Computed values

| formula | space group | system | method | remark | result |
|---|---|---|---|---|---|
| Pb₃TaF₁₁ | Cmcm | - | HSE06 | - | theoretical direct band gap 6.44 eV |
| AgSc(SeO4)2 | C2/m | - | r2SCAN | - | ρ 4.13 g/cm3; energy above the lowest-energy combination of other phases 11 meV atom⁻¹; cohesive energy per atom 4.18 eV per atom |
| B2 ScRu(211) slab | Pm-3m | - | r2SCAN | - | surface formation energy 2.2 J m-2 |
| Mn₃Pt₇Au₂(021) slab | C222₁ | - | r2SCAN | - | work function Φ 5.1 eV |
| Zr₃Tl₂B₄(0001) slab | R-3m | - | r2SCAN | perhaps lowered by a distortion | surface formation energy 0.7 J m-2 |
| PtSnI₆ | R-3 | - | r2SCAN+rVV10 | - | total magnetic moment per atom 0.0 μB per atom |
| In3Se3S | P-3m1 | - | r2SCAN+rVV10 | - | atomic volume 28 Å³/atom |
| CdSb2O6 | P42/mnm | - | r2SCAN+rVV10 | - | ρ 6.85 g/cm3; cohesive energy per atom 4.23 eV per atom |
| half-Heusler FeTiTe | - | - | r2SCAN | - | total magnetic moment per atom 0.0 μB per atom |
| stillwellite-type barium borophosphate | - | - | DD-r2SCANH with spin-orbit coupling | - | theoretical Eg 9.7 eV |
| Ta₅Nb₇ | Cmmm | - | r2SCAN | - | total magnetic moment per atom 0.0 μB per atom |
| SrSnTe₂ | Pmn2₁ | - | r2SCAN | - | bulk modulus B 31 GPa |
| (CO₂)(PF₅)₂ | R-3m | - | r2SCAN | - | r2SCAN electronic dielectric constant 1.81 |
| Li2Cr2O7 | C2/m | - | r2SCAN+rVV10 | - | ΔHf -1.9 eV per atom |
| Na₂PdSe₂ | Immm | - | r2SCAN+rVV10 | - | theoretical direct band gap 1.11 eV |
| NaCuReCl₆(001) slab | P2₁ | slab: large | the study of adsorption in HSE06+D4 (starting from r2SCAN+rVV10's structures) | - | ΔE_ads(CO) at the HSE06-D4 level -0.80 eV |